Calculated properties

| Crystal | System | Method | Remark | Result |
|---|---|---|---|---|
| splitting of N<sub>2</sub>H<sub>4</sub>* into 2 NH<sub>2</sub>* on the iridium (111) facet bearing an acetylacetonate (acac) adlayer of 3.1 ligands per nm² | 1.61 nm² cell, acac: acetylacetonate | optB88-vdW//rev-vdW-DF2 | the same calculation in rev-vdW-DF2 missed its lab check on clean surfaces' barriers; the layer rearranges into a higher form than its reference, and a lower one may exist; the layer has a lower arrangement that the search missed; the search may have missed a lower arrangement of the layer | forward barrier E<sub>a</sub>,fwd, referenced to the adsorbed reactant 0.60 eV |
| elimination of one N(CH<sub>3</sub>)<sub>2</sub> ligand from surface-bound Al(N(CH<sub>3</sub>)<sub>2</sub>)2(cyclopentadienyl), leaving Al(N(CH<sub>3</sub>)<sub>2</sub>)(cyclopentadienyl)* and N(CH<sub>3</sub>)<sub>2</sub>* on the Al-terminated (10-11) face of Ni<sub>2</sub>Al<sub>3</sub> | - | rev-vdW-DF2 | this method missed its lab check; an adsorbate's ring lies on the surface, and has nearly left its metal | forward barrier E<sub>a</sub>,fwd, referenced to the adsorbed reactant 0.96 eV |
| the reaction Mo((CH3)3CN)2(N(CH3)2)2* → Mo((CH3)3CN)(N(CH3)2)2* + (CH3)3CN* on Mo(110) precovered with 2.3 (CH3)3CN per nm² | 1.75 nm² cell | optB88-vdW//rev-vdW-DF2 | the same calculation in rev-vdW-DF2 missed its lab check on clean surfaces' barriers | forward barrier E<sub>a</sub>,fwd, referenced to the adsorbed reactant 1.02 eV |
| the reaction Ru(C2H5)Cp(CO)2* → Ru(CH3CH)Cp(CO)2* + H* on Ru(10-15) precovered with 11.8 H per nm² | 1.69 nm² cell | optB88-vdW//rev-vdW-DF2 | the same calculation in rev-vdW-DF2 missed its lab check on clean surfaces' barriers | forward barrier E<sub>a</sub>,fwd, referenced to the adsorbed reactant 0.19 eV; transition-state energy relative to the gas-phase reactant -1.70 eV |
| reaction Rh(EtCp)(chd)* → Rh(chd)* + (EtCp)* on Rh(211) precovered with 11.2 H per nm² | 1.78 nm² cell, chd: 1,3-cyclohexadiene | rev-vdW-DF2 | this method missed its lab check on clean surfaces' barriers; the saddle has no imaginary mode on a rigid slab; an earlier saddle may be higher | forward barrier E<sub>a</sub>,fwd, referenced to the adsorbed reactant 0.19 eV; transition-state energy relative to the gas-phase reactant -2.67 eV |
| the reaction N(CH3)2* → CH3NCH2* + H* on Si-terminated Mo3Si(110) precovered with 8.9 C per nm² | 1.35 nm² cell | r2SCAN+rVV10//rev-vdW-DF2 | the same calculation in rev-vdW-DF2 missed its lab check on clean surfaces' barriers; the surface itself rearranges; the barrier may be too high, as the path starts above the reactants' lowest state; the layer rearranges into a higher form than its reference, and a lower one may exist; may include a further rebuilding of the surface | forward barrier E<sub>a</sub>,fwd, referenced to the adsorbed reactant 1.43 eV; reverse E<sub>a</sub> relative to isolated adsorbed products 0.87 eV |
| reaction Al(CH3CH(CH2)CH3)(acac)* → Al(acac)* + CH3CH(CH2)CH3* on Al/Cu-terminated η2-CuAl(001) (axes b < c < a) | acac: acetylacetonate | r2SCAN+rVV10//rev-vdW-DF2 | the same calculation in rev-vdW-DF2 missed its lab check; the barrier may be too low, as DFT didn't follow the whole path; a much lower path may exist | forward barrier E<sub>a</sub>,fwd, referenced to the adsorbed reactant 1.88 eV |
| decomposition of SiCl<sub>2</sub>F<sub>2</sub>* to SiCl<sub>2</sub>F* + F* on Ru/Si-terminated RuSi(110) in the CsCl structure type, preloaded with 12.3 F/nm² | cell cross-section 0.97 nm^2 | RPBE//rev-vdW-DF2 | the surface itself rearranges; the layer rearranges into a lower form than its reference; the layer has a lower arrangement that the search missed; counts from the reactant's rearranged layer; may include a further rebuilding of the surface; only an estimate, as no saddle converged; the reactant is unbound in this method, so this means little | forward barrier E<sub>a</sub>,fwd, referenced to the adsorbed reactant 3.48 eV |
| the reaction cyclo[C(CH3)N(CH3)SiN(CH3)]* → SiN(C(CH3)(NCH3))(CH3)* on Ni/Si-terminated NiSi(010) (axes b < a < c) | - | rev-vdW-DF2 | this method missed its lab check | forward barrier E<sub>a</sub>,fwd, referenced to the adsorbed reactant 0.19 eV |
| CH<sub>3</sub>OH* → CH<sub>2</sub>OH* + H* on the Mo/Si-terminated (110) surface of tetragonal MoSi<sub>2</sub> | - | RPBE//rev-vdW-DF2 | the barrier may be too low, as DFT didn't follow the whole path | forward barrier E<sub>a</sub>,fwd, referenced to the adsorbed reactant 1.33 eV; transition-state energy relative to the gas-phase reactant 1.05 eV |
| the reaction SiH4* → SiH3* + H* on Si-terminated IrSi(011) (axes b < a < c) precovered with 2.5 CH2CHCH2 per nm² | 1.57 nm² cell | r2SCAN+rVV10//rev-vdW-DF2 | the same calculation in rev-vdW-DF2 missed its lab check on clean surfaces' barriers; the top lies below the separated reactants or products | forward barrier E<sub>a</sub>,fwd, referenced to the adsorbed reactant -0.01 eV; reverse E<sub>a</sub> relative to isolated adsorbed products 2.35 eV |
| the reaction Ti(N(CH3)2)3(Cp)* → Ti(N(CH3)2)3* + (Cp)* on Si-terminated C54-TiSi2(111) precovered with 8.8 Cl per nm² | 1.82 nm² cell | RPBE//rev-vdW-DF2 | the surface itself rearranges; the layer rearranges into a lower form than its reference; an adsorbed state may be short-lived; counts from the reactant's rearranged layer; may include a further rebuilding of the surface; a lower path may have been missed; the reactant is unbound in this method, so this means little | forward barrier E<sub>a</sub>,fwd, referenced to the adsorbed reactant 1.96 eV |